First-principles data

| Formula | Space group | System | Method | Electron effective mass [m_e] |
|---|---|---|---|---|
| MgTa₂O₆ | P4̄2₁m | - | PBEsol | 1.24 |
| In₆Se₅S | - | nanosheet, uniaxial Δa/a0 = +2% at fixed transverse dimensions, with a the shortest lattice vector | PBEsol | 0.18 |